Calculated properties

the Ir(C2H4)2* fragmentation step giving Ir(C2H4)* + C2H4* on an Ir(211) slab was studied in harmonic transition-state theory on rev-vdW-DF2 (remark: this method missed its lab check on barriers), where its decadic logarithm of the forward rate coefficient in s⁻¹ at 200 °C equals 11.2, its decadic logarithm of the forward rate coefficient in s⁻¹ at 300 °C equals 11.5, its decadic logarithm of the forward rate coefficient in s⁻¹ at 400 °C equals 11.7 and its log10 of the site-normalized backward rate constant in s⁻¹ at unit coverages, 300 °C equals 4.7.

Within harmonic transition-state theory on RPBE//rev-vdW-DF2, the reaction CO* → C* + O* on Rh(111) precovered with 4.0 CHC per nm² (supercell area of 1.01 nm²) (remark: the surface itself rearranges; the barrier may be too high, as the path starts above the reactants' lowest state; the layer rearranges into a higher form than its reference, and a lower one may exist) is found to have a decadic logarithm of the forward rate coefficient in s⁻¹ at 200 °C of -27.0, a decadic logarithm of the forward rate coefficient in s⁻¹ at 300 °C of -20.2 and a decadic logarithm of the forward rate coefficient in s⁻¹ at 400 °C of -15.3.